amorphous-phase Ga2O3, O atom (neighbours Ga at 1.79 Å (which has 4 O), Ga at 1.82 Å (5 O)), melt-quench model no. 6, without defects, 1 eV smearing, energy calibration from the experimental ZnO peak position
functional: LAK with a full core hole on r²SCAN geometries
remark: such values missed their lab check; a learned potential made the glass
O K-edge XANES onset energy at σ = 0.25 Mb: 531.82 eV
centroid energy of the O K-edge absorption spectrum between 528 and 548 eV: 538.51 eV
energy position E_max of the only O K-edge XAS maximum: 536.1 eV

a-GaZnO (Ga:Zn = 1:5), O atom (of a hydroxyl; neighbours Zn at 2.01 Å (which has 4 O), Zn at 2.05 Å (4 O), Zn at 2.16 Å (4 O); H at 1.002 Å; 1.0 Å from the defect) at interstitial H (charge +1; as a hydroxyl; nearest metals Zn at 2.3 Å, Zn at 2.3 Å, Zn at 2.4 Å, Zn at 2.6 Å and Zn at 2.9 Å), 1 eV broadening applied, energy calibrant: measured ZnO peak
functional: LAK with a full core hole on r²SCAN geometries
remark: such values missed their lab check; a learned potential made the glass
O K-edge XANES onset energy at σ = 0.25 Mb: 533.75 eV
centroid energy of the O K-edge absorption spectrum between 528 and 548 eV: 539.24 eV
O K-edge XAS peak position (1st of 3 peaks): 535.7 eV
energy position of oxygen K-edge XANES peak 2 of 3: 538.9 eV
O K-edge photoabsorption peak location (no. 3 of 3): 545.5 eV